DFT results

monoclinic Ga7BN8 (Cm, no. 8) by G0W0 from r²SCAN -> calculated Eg (G0W0) 3.73 eV
lithium strontium hexafluoroaluminate (LiSAF) by G0W0 from r²SCAN -> calculated Eg (G0W0) 12.66 eV; vs expt.: optical gap 10.4 eV (optical absorption edge)